Simulation summary

Crystal & Symmetry & Case & Method & Remark & Result \\
\hline
a-In-Sn-Zn-O (In:Sn:Zn = 4:1:1) containing an H_i defect & - & 150-atom cell, configuration 6 & HSE06 (relaxed in HSE06) & a learned potential made the glass; not checked against measurements; the RPA puts such levels lower in energy & E$_{CBM}$ − ε(+1/-1) for the lowest-energy site at each q (hydride only at q = -1) -1.48 eV; (+1/-1) charge transition level below the conduction band minimum, between the most stable site of each charge state -0.96 eV \\
bare Mo(110) surface & - & one impact of a neutral 50 eV Ar atom, incident angle 75° (0° = normal), undeflected path 1.83 Å from one Mo and 1.43 Å from a second, both in the top layer, sample at 0 K, depths referenced to the topmost host atom, negative outward & r2SCAN molecular dynamics & one trajectory, not a mean & E$_{kin}$ of the projectile at 153.8 fs 48.48 eV \\
the transition state of the gas-phase protolysis WO2ClF + HF → WO2F2 + HCl & - & singlet path & ωB97X-D3(BJ) & - & W-Cl distance (breaking bond) 2.58 Å; MBO(W–Cl) for the breaking bond 0.51; H-F distance (breaking bond) 1.24 Å; MBO(H–F) for the breaking bond 0.34; interatomic distance R(W-F) of the incipient bond 2.04 Å; Mayer bond order (MBO) of the W–F bond being formed 0.56 \\
amorphous Ga-Zn-O with Ga:Zn = 5:1 & - & O atom (bonded to 2 Ga and 1 Zn; 3.11 Å from the defect) at interstitial H (charge -1; as H on metal; nearest metals Ga at 1.6 Å, Ga at 2.3 Å, Ga at 2.6 Å, Ga at 3.0 Å and Ga at 3.2 Å) & r2SCAN & such values missed their lab check; a learned potential made the glass; usually not the lowest form at this charge & electric quadrupole coupling constant C_Q of the O-17 nucleus 4.20 MHz; EFG tensor asymmetry 0.10 \\
amorphous In-Zn-O with In:Zn = 1:2 & - & O atom (bonded to 3 In and 1 Zn; to 2 In and 2 Zn without the defect; 3.05 Å from the defect) at an O vacancy holding one H (charge -1; as H on metal; the missing O was bonded to 1 In and 3 Zn; nearest metals Zn at 1.9 Å, Zn at 2.1 Å, In at 2.3 Å, Zn at 2.4 Å and Zn at 2.8 Å) & HSE06 on r2SCAN geometries & such values missed their lab check; a learned potential made the glass; it may ionize in a larger cell; metals trap two of the electrons, and in HSE06 such forms are almost never as stable as charge +1 & electric quadrupole coupling constant C_Q of the O-17 nucleus 2.39 MHz \\
OH-terminated m-HfO$_{2}$($\bar{1}$11) (terminal OH: 2.3 nm⁻², bridging OH: 2.3 nm⁻²) & - & surface Hf atom (bonded to 6 O, and to Cl of the adsorbate; 1.6 Å below the adsorbate-free surface's top heavy atom; one of 2 alike) beside intact adsorbed AlMeCl2, surface coverage 0.76 nm⁻² & PBEsol ΔSCF on r2SCAN+rVV10 geometries & its lab check passed, but had no case like this; its calibration, in a metal, may not carry over; a bond of the surface opens; less sure for a transition metal in a compound & binding energy E$_{b}$ of the hafnium 4f7/2 level with respect to the vacuum level of the surface without adsorbates (calibrated to one measured line) 21.13 eV \\
hydroxylated α-Al$_{2}$O$_{3}$(0001) surface with 15.3 nm⁻² of bridging OH & - & reaction O-H* + (O)2Zr(NMe2)2* → (O)3Zr(NMe2)* + HNMe2 (later ligand exchange; following O-H* + Zr(NMe2)4 → O-Zr(NMe2)3* + HNMe2 and then O-H* + O-Zr(NMe2)3* → (O)2Zr(NMe2)2* + HNMe2; the grafted Zr is bonded to two O and one OH of the surface), calculated in a cell of 1.37 square nanometers & r2SCAN+rVV10 & charges from the smooth valence density & Bader charge Q$_{B}$ (reacting O, TS) -1.50 e; Bader charge Q$_{B}$ (reacting H, TS) 0.59 e; Bader charge Q$_{B}$ (reacting Zr, TS) 2.52 e; Bader charge Q$_{B}$ (reacting N, TS) -1.30 e \\
aqueous reaction H2O2 + H16GeOSi9 (SMILES [OH][Ge]12[SiH2][SiH]3[SiH2][SiH]([SiH2][SiH]([SiH2]3)[SiH2]1)[SiH2]2) → H2O + H16GeO2Si9 (SMILES [OH][Ge]12[O][SiH2][SiH]3[SiH2][SiH]([SiH2][SiH]([SiH2]3)[SiH2]1)[SiH2]2) & - & 1 molar in pure water, molecules treated as undissociated, explicit solvent omitted & PBE0-D3(BJ)/SMD//B3LYP-D4 & checked against only a few measurements & ΔG at 25 °C -400.2 kJ mol⁻¹ \\
hexagonal gallium(III) nitride & - & $\mathrm{Be_{Ga}}$–$\mathrm{S_{N}}$ pair, charge 0, Cs symmetry, local vibrational mode: the 3rd highest of 5, mostly of atoms other than the defect's Be, in a phonon gap & RPBE at r2SCAN's lattice & its lab check passed, but had no case like this & harmonic frequency 401 1/cm \\
O$_{2}$* → 2O* step on Ru(0001) precovered with hexafluoroacetylacetonate (hfac) at 1.3 per nm² & - & 1.59 nm² cell, hfac: hexafluoroacetylacetonate & RPBE//rev-vdW-DF2 & not checked against measurements; an adsorbed state may be short-lived; it may split as it lands & ΔE$_{r}$ (each adsorbed species calculated separately) -3.88 eV \\
aqueous [Sn(C2H4NO2)(OH)(H2O)] & - & distorted seesaw, singlet, ligand bound by 1 amine N and 1 carboxyl O; ligand, in any protonation state: glycinate & ωB97M-V/SMD//B3LYP-D4 with no outer waters & - & orbital energy of the HOMO -9.016 eV; orbital energy of the possibly diffuse LUMO 0.755 eV; solvation free energy (continuum model) -154.2 kJ mol⁻¹; net dipole moment 15.64 D \\
amorphous In-Ga-Zn oxide (In:Ga:Zn = 2:1:2) & - & O atom (bonded to 2 In and 1 Ga; 2.90 Å from the defect) at interstitial H (charge -1; as H on metal; nearest metals Zn at 1.7 Å, Zn at 1.8 Å, In at 3.0 Å, Ga at 3.0 Å and In at 3.2 Å) & r2SCAN & such values missed their lab check; a learned potential made the glass; usually not the lowest form at this charge & electric quadrupole coupling constant C_Q of the O-17 nucleus 4.71 MHz; EFG tensor asymmetry 0.33 \\
Ti substituting for Sc at the coincidence interface of Al3Sc(111) with O-terminated α-quartz SiO2(0001) & - & one solute atom per 0.87 nm², matched at 3:4 surface cells, rotated by 30°, SiO2 strained by 1.7% and 1.7% & PBEsol & the same calculation in r2SCAN missed its lab check; an idealized interface, with no sites tried inside the SiO2; the partner has distorted; a lower structure may exist; the conductor would break within itself first; the fracture surfaces are metastable; the bare oxygen-rich face may have a lower form & solute-induced change in the work of separation per solute atom in the Rice-Wang model, solute on the Al$_{3}$Sc side after fracture (negative = embrittling) 0.17 eV \\
H2O adsorbed on Si-terminated MnP-type RhSi(011) (axes b < a < c) precovered with 12.6 Si per nm² & - & 1.58 nm² cell & rev-vdW-DF2 & the surface itself rearranges; the layer rearranges into a higher form than its reference, and a lower one may exist; the search may have missed a lower arrangement of the layer & total net Bader charge summed over the adsorbate atoms -0.15 e; work function change upon adsorption, ΔΦ -0.11 eV; top harmonic vibrational frequency of the adsorbed species 3231 1/cm \\
cubic In$_{2}$O$_{3}$ (space group Ia-3) in which Br replaces 1.04% of the O atoms (4.8×10²⁰ cm⁻³) & - & neutral dopants in a periodic supercell, undoped r2SCAN lattice parameters, without SOC & TASK on r2SCAN geometries & not checked against measurements & impurity scattering potential for electrons (rms matrix element times cell volume) at q = 0.54 Å⁻¹ and 0.99 eV from the conduction band edge 40 eV Å³ \\
a-HfO$_{2}$/1L-WSe$_{2}$ heterostructure & - & O atom (bonded to 4 Hf at 2.12 to 2.26 Å; 2.4 Å from the defect's centre; 6.5 Å into the amorphous HfO2 from the interface) at an O vacancy (charge 0; 4.2 Å into the amorphous HfO2 from the interface) in a stack & HSE06 ΔSCF on HSE06+D3(BJ) geometries & atoms' shifts narrowly missed their lab check; one small model of the interface & change in the same atom's O 1s binding energy on introducing the defect 0.24 eV \\
aqueous-phase scission of the indium–arsenic bond in In(OH)$_{2}$(H$_{2}$O)-AsH$_{2}$ (a molecular model for InAs) by the OH⁻ ion & - & 2 extra explicit H2O, [etchant] = 1 M, hydrolysis pathway & ωB97M-V/SMD//B3LYP-D4 & this method missed its lab check; no saddle was found, so a constrained structure stands in for it; includes the metal's uptake of water; the metal may hold too few waters & electronic energy of transition state 1 (In–As → In–O exchange) vs. separated reactants 2.7 kJ mol⁻¹ \\
(111)-oriented rock-salt MgO/BeO superlattice & - & P21/m phase, 4/2 cation-layer periodicity, no external stress & PBEsol & not checked against measurements & lowest Γ-point optical phonon frequency (48-atom cell, no LO-TO splitting) 114 1/cm; maximum optical phonon frequency at Γ (48-atom cell, LO–TO splitting neglected) 1041 1/cm \\
Nb(110) slab, initially bare, with F surface coverage of 3.3 atoms per square nanometre & - & simulation cell with a 0.92 nm² cross-section parallel to the surface & RPBE//r2SCAN+rVV10 & r2SCAN+rVV10 missed its lab check on level shifts & work function Φ 4.20 eV; ΔΦ relative to the unmodified surface -0.19 eV \\
rutile titania & - & $\mathrm{Pt_{Ti}}$ defect, charge -1, spin 1/2, about D2h symmetry, nucleus: O with 2 Ti at 1.87 to 1.88 Å and 1 Pt at 2.08 Å, 2.08 Å from the atom with the most spin, mean of 2 alike & HSE06 & - & Fermi contact hyperfine coupling a$_{iso}$ of ¹⁷O -91.8 MHz; anisotropic ¹⁷O hyperfine coupling constant b (A∥ = a + 2b) -2.20 MHz; ¹⁷O quadrupolar coupling constant C$_{Q}$ -4.81 MHz; asymmetry parameter of the electric-field-gradient (EFG) tensor 0.30; atomic spin population (Voronoi partitioning) 0.040 electrons; s contribution to the site's PAW-sphere spin magnetisation 0.010 electrons \\
pseudomorphic Si$_{0.5}$Ge$_{0.5}$/Si(001) & - & Si atom (bonded to 2 Si at 2.36 Å and 1 Ge at 2.48 Å; 2.1 Å from the defect's centre; 6.0 Å into the Si0.5Ge0.5 from the interface) at a Ge vacancy (charge -2; 4.9 Å into the Si0.5Ge0.5 from the interface) in a stack & HSE06 ΔSCF & atoms' shifts narrowly missed their lab check; one small model of the interface; the frozen core made Si's shifts 12% too large in test molecules & Si 2p binding energy shift referenced to the average in the interior of defect-free Si$_{0.5}$Ge$_{0.5}$ -0.81 eV \\
zinc-blende gallium(III) arsenide & - & $\mathrm{B_{Ga}}$–$\mathrm{Ga_{As}}$ pair, charge -1, spin 1/2, about Cs symmetry, nucleus: Ga with 4 As at 2.46 to 2.47 Å, 6.21 Å from the atom with the most spin, mean of 2 alike & HSE06 & the isotropic part lacks core polarization & isotropic hf interaction constant a of ⁶⁹Ga 51.8 MHz; dipolar hyperfine coupling T(⁶⁹Ga) (A∥ = A$_{iso}$ + 2T) 7.28 MHz \\
orthorhombic Pmc2₁ MgZnO$_{2}$ with Sb at 2.6×10²¹ cm⁻³ on 12.5% of Zn sites & - & ordered alloy host, neutral dopants in a periodic supercell, lattice fixed at undoped r2SCAN values, C$_{s}$ site, without spin-orbit coupling & HSE06 on r2SCAN geometries & not checked against measurements; the host is distorted throughout the cell; another form is close in energy, and other methods may prefer it & mean energy of the majority-spin Sb p level in the conduction band (above the valence band edge) 5.90 eV; bottom of the majority-spin Sb p level in the conduction band (above the valence band edge) 5.15 eV; top of the majority-spin Sb p level in the conduction band (above the valence band edge) 6.64 eV; filling of the majority-spin Sb p level in the conduction band 0.0 %; share on Sb of the majority-spin Sb p level in the conduction band 44 % \\
cubic yttria & Ia$\bar{3}$ & $\mathrm{Hf_{Y}}$–$\mathrm{H_{i}}$ pair, charge -1, spin 1/2, on the Y site with 6 O at a mean 2.28 Å, about C1 symmetry, nucleus: Y with 6 O at 2.27 to 2.36 Å, 3.81 Å from the atom with the most spin & HSE06 & hardly checked against measurements for such a metal; the orbital term is left out, and may be large; the isotropic part lacks core polarization & ⁸⁹Y Fermi contact coupling a$_{iso}$ -30.9 MHz; Y-89 axial HFCC b (A∥ = a$_{iso}$ + 2b) -1.49 MHz \\